Calculated properties

| Formula | Space group | Case | Method | Result |
|---|---|---|---|---|
| Ga8P3As3Sb2 | Pm | +5.4% shear strain between [001] and [010] | r2SCAN | strain-induced change in total energy 7.782 meV per atom; shear stress 1.993 GPa |
| strontium silver arsenide (SrAgAs) | P6_3/mmc | +2.4% strain applied along the [1-100] axis | MACE-MPA-0 (machine-learned potential) | strain-induced change in total energy 3.962 meV per atom; σ (uniaxial, tension positive) 2.024 GPa |